Calculated properties

monoclinic MnGeCl4 (space group C2/m) by r²SCAN+U+rVV10 → effective mass of holes at 3° to the ab-plane normal 1.4 m0, hole effective mass along [010] 2.0 m0, hole eff. mass (3° from a) 3.8 m0
triclinic SnMn5O8 (space group P1) by r²SCAN+U → hole eff. mass (a direction) 1.2 m0, hole mass 17° off the (010) normal 19 m0
C5H8N4O3 (space group P21) by r²SCAN+rVV10 → hole eff. mass (a direction) 2.9 m0, hole effective mass along [010] 19 m0
monoclinic AlYBa2O5 (space group P21/c) by r2SCAN → hole effective mass along [010] 2.5 m0, hole mass 5° off the c-axis 9.9 m0, mh* (5° from a*) 26 m0